{"formula": "Cu9O2(PO4)4(OH)2", "sg": "No. 2", "xc": "r2SCAN+U", "mean net atomic charge of Cu from Bader analysis [e]": 1.28, "mean net atomic charge of H from Bader analysis [e]": 0.63, "mean net atomic charge of P from Bader analysis [e]": 3.87, "mean net atomic charge of O from Bader analysis [e]": -1.41}
{"formula": "MgAlB4", "sg": "No. 71", "xc": "r2SCAN meta-GGA", "mean net atomic charge of Mg from Bader analysis [e]": 1.68, "mean net atomic charge of Al from Bader analysis [e]": 2.28, "mean net atomic charge of B from Bader analysis [e]": -0.99}
{"formula": "Ag3SnAs7", "sg": "P21/m", "xc": "r2SCAN meta-GGA", "mean net atomic charge of Ag from Bader analysis [e]": 0.08, "mean net atomic charge of Sn from Bader analysis [e]": 0.67, "mean net atomic charge of As from Bader analysis [e]": -0.13}
{"formula": "Ba3Sr4Sn4", "sg": "Immm", "xc": "r2SCAN meta-GGA", "mean net atomic charge of Ba from Bader analysis [e]": 1.17, "mean net atomic charge of Sr from Bader analysis [e]": 1.26, "mean net atomic charge of Sn from Bader analysis [e]": -2.14}
{"formula": "ZnGa7", "sg": "Fm-3m", "xc": "r2SCAN meta-GGA", "mean net atomic charge of Zn from Bader analysis [e]": 0.11, "mean net atomic charge of Ga from Bader analysis [e]": -0.02}
{"formula": "NaCuTiSeS2", "sg": "No. 63", "xc": "r2SCAN meta-GGA", "mean net atomic charge of Na from Bader analysis [e]": 0.88, "mean net atomic charge of Cu from Bader analysis [e]": 0.40, "mean net atomic charge of Ti from Bader analysis [e]": 1.80, "mean net atomic charge of Se from Bader analysis [e]": -0.93, "mean net atomic charge of S from Bader analysis [e]": -1.08}
{"formula": "V3Fe2", "sg": "P4/mmm", "xc": "r2SCAN meta-GGA", "mean net atomic charge of V from Bader analysis [e]": 0.55, "mean net atomic charge of Fe from Bader analysis [e]": -0.82}
{"formula": "CaLa2Pd4Al3", "sg": "No. 115", "xc": "r2SCAN meta-GGA", "mean net atomic charge of Ca from Bader analysis [e]": 1.25, "mean net atomic charge of La from Bader analysis [e]": 1.54, "mean net atomic charge of Pd from Bader analysis [e]": -1.88, "mean net atomic charge of Al from Bader analysis [e]": 1.07}
{"formula": "In5GaBi", "sg": "P4/mmm", "xc": "r2SCAN meta-GGA", "mean net atomic charge of In from Bader analysis [e]": 0.10, "mean net atomic charge of Ga from Bader analysis [e]": -0.24, "mean net atomic charge of Bi from Bader analysis [e]": -0.25}
{"formula": "C10H12N2OS2", "sg": "No. 2", "xc": "r2SCAN+rVV10", "mean net atomic charge of C from Bader analysis [e]": 0.15, "mean net atomic charge of H from Bader analysis [e]": 0.09, "mean net atomic charge of O from Bader analysis [e]": -1.16, "mean net atomic charge of N from Bader analysis [e]": -0.83, "mean net atomic charge of S from Bader analysis [e]": 0.10}
{"formula": "Mg30CoVO32", "sg": "No. 123", "xc": "r2SCAN+U", "mean net atomic charge of Mg from Bader analysis [e]": 1.74, "mean net atomic charge of Co from Bader analysis [e]": 1.32, "mean net atomic charge of V from Bader analysis [e]": 1.44, "mean net atomic charge of O from Bader analysis [e]": -1.72}
{"formula": "C16H28N10NiO10", "sg": "No. 2", "xc": "r2SCAN+rVV10", "mean net atomic charge of Ni from Bader analysis [e]": 1.36, "mean net atomic charge of C from Bader analysis [e]": 0.65, "mean net atomic charge of O from Bader analysis [e]": -1.27, "mean net atomic charge of N from Bader analysis [e]": -0.86, "mean net atomic charge of H from Bader analysis [e]": 0.34}
{"formula": "Sr5Au5Zn2", "sg": "C2/m", "xc": "r2SCAN meta-GGA", "mean net atomic charge of Sr from Bader analysis [e]": 1.38, "mean net atomic charge of Au from Bader analysis [e]": -1.32, "mean net atomic charge of Zn from Bader analysis [e]": -0.15}
{"formula": "TmAl", "sg": "No. 57", "xc": "r2SCAN meta-GGA", "mean net atomic charge of Tm from Bader analysis [e]": 1.21, "mean net atomic charge of Al from Bader analysis [e]": -1.21}
{"formula": "C22H18N4O2", "sg": "No. 2", "xc": "r2SCAN+rVV10", "mean net atomic charge of C from Bader analysis [e]": 0.23, "mean net atomic charge of H from Bader analysis [e]": 0.14, "mean net atomic charge of O from Bader analysis [e]": -1.23, "mean net atomic charge of N from Bader analysis [e]": -1.28}
{"formula": "Mg2Ag4Zn", "sg": "No. 65", "xc": "r2SCAN meta-GGA", "mean net atomic charge of Mg from Bader analysis [e]": 1.52, "mean net atomic charge of Ag from Bader analysis [e]": -0.75, "mean net atomic charge of Zn from Bader analysis [e]": -0.02}
{"formula": "BaAu5Ge2", "sg": "No. 71", "xc": "r2SCAN meta-GGA", "mean net atomic charge of Ba from Bader analysis [e]": 1.39, "mean net atomic charge of Au from Bader analysis [e]": -0.42, "mean net atomic charge of Ge from Bader analysis [e]": 0.35}
{"formula": "NiRhPt2", "sg": "No. 123", "xc": "r2SCAN meta-GGA", "mean net atomic charge of Ni from Bader analysis [e]": 0.48, "mean net atomic charge of Rh from Bader analysis [e]": 0.11, "mean net atomic charge of Pt from Bader analysis [e]": -0.29}
{"formula": "Ba4HfS6", "sg": "No. 167", "xc": "r2SCAN+rVV10", "mean net atomic charge of Ba from Bader analysis [e]": 1.48, "mean net atomic charge of Hf from Bader analysis [e]": 2.24, "mean net atomic charge of S from Bader analysis [e]": -1.36}
{"formula": "Fr3MoS4", "sg": "Pmmn", "xc": "r2SCAN+rVV10", "mean net atomic charge of Fr from Bader analysis [e]": 0.82, "mean net atomic charge of Mo from Bader analysis [e]": 1.50, "mean net atomic charge of S from Bader analysis [e]": -0.99}
{"formula": "C20H36N2O4", "sg": "No. 2", "xc": "r2SCAN+rVV10", "mean net atomic charge of C from Bader analysis [e]": 0.29, "mean net atomic charge of H from Bader analysis [e]": 0.05, "mean net atomic charge of O from Bader analysis [e]": -1.25, "mean net atomic charge of N from Bader analysis [e]": -1.31}
{"formula": "Zr6RuN4", "sg": "Cmcm", "xc": "r2SCAN meta-GGA", "mean net atomic charge of Zr from Bader analysis [e]": 1.70, "mean net atomic charge of Ru from Bader analysis [e]": -2.38, "mean net atomic charge of N from Bader analysis [e]": -1.95}
{"formula": "NpAsP", "sg": "No. 129", "xc": "r2SCAN meta-GGA", "mean net atomic charge of Np from Bader analysis [e]": 1.66, "mean net atomic charge of As from Bader analysis [e]": -0.45, "mean net atomic charge of P from Bader analysis [e]": -1.21}
{"formula": "Fe4Co8Ga3Ge", "sg": "No. 166", "xc": "r2SCAN meta-GGA", "mean net atomic charge of Fe from Bader analysis [e]": 0.37, "mean net atomic charge of Co from Bader analysis [e]": -0.26, "mean net atomic charge of Ga from Bader analysis [e]": 0.22, "mean net atomic charge of Ge from Bader analysis [e]": -0.08}
{"formula": "LaMn2Ge2", "sg": "No. 139", "xc": "r2SCAN meta-GGA", "mean net atomic charge of La from Bader analysis [e]": 1.50, "mean net atomic charge of Mn from Bader analysis [e]": 0.44, "mean net atomic charge of Ge from Bader analysis [e]": -1.20}
{"formula": "CaIrGa3Al", "sg": "Pmma", "xc": "r2SCAN meta-GGA", "mean net atomic charge of Ca from Bader analysis [e]": 1.36, "mean net atomic charge of Ir from Bader analysis [e]": -2.26, "mean net atomic charge of Ga from Bader analysis [e]": -0.05, "mean net atomic charge of Al from Bader analysis [e]": 1.06}
{"formula": "C13H14FNO6", "sg": "P-1", "xc": "r2SCAN+rVV10", "mean net atomic charge of C from Bader analysis [e]": 0.39, "mean net atomic charge of H from Bader analysis [e]": 0.06, "mean net atomic charge of O from Bader analysis [e]": -0.95, "mean net atomic charge of N from Bader analysis [e]": 0.36, "mean net atomic charge of F from Bader analysis [e]": -0.66}
{"formula": "ScZrAsP", "sg": "No. 123", "xc": "r2SCAN meta-GGA", "mean net atomic charge of Sc from Bader analysis [e]": 1.64, "mean net atomic charge of Zr from Bader analysis [e]": 1.79, "mean net atomic charge of As from Bader analysis [e]": -1.68, "mean net atomic charge of P from Bader analysis [e]": -1.75}
{"formula": "CaLa3S4", "sg": "No. 221", "xc": "r2SCAN+rVV10", "mean net atomic charge of Ca from Bader analysis [e]": 1.46, "mean net atomic charge of La from Bader analysis [e]": 1.60, "mean net atomic charge of S from Bader analysis [e]": -1.57}
{"formula": "Rh2HfIn", "sg": "No. 139", "xc": "r2SCAN meta-GGA", "mean net atomic charge of Rh from Bader analysis [e]": -1.07, "mean net atomic charge of Hf from Bader analysis [e]": 1.72, "mean net atomic charge of In from Bader analysis [e]": 0.41}
{"formula": "Y2VMoSi2C", "sg": "No. 8", "xc": "r2SCAN meta-GGA", "mean net atomic charge of Y from Bader analysis [e]": 1.71, "mean net atomic charge of V from Bader analysis [e]": 0.92, "mean net atomic charge of Mo from Bader analysis [e]": 0.07, "mean net atomic charge of Si from Bader analysis [e]": -1.27, "mean net atomic charge of C from Bader analysis [e]": -1.86}
{"formula": "NaAtO2F2", "sg": "No. 63", "xc": "r2SCAN meta-GGA", "mean net atomic charge of Na from Bader analysis [e]": 0.91, "mean net atomic charge of At from Bader analysis [e]": 2.86, "mean net atomic charge of O from Bader analysis [e]": -1.13, "mean net atomic charge of F from Bader analysis [e]": -0.75}